First-principles data

Crystal	Space group	System	Method	Energy to give off N2 [eV per molecule]	Mass that the first step gives off as N2 [%]
GaAc$_2$LaN$_3$	No. 4	species: N2	r2SCAN	2.94	1.0